Computed values

Calculations on zb-BeO:Zn with Zn on 16.7% of cation sites (zero external stress, random alloy modelled by one Be₄₀Zn₈O₄₈ SQS) with PBEsol (remark: not checked against measurements) yield a relative energy with respect to the wurtzite phase of 6.4 meV per formula unit.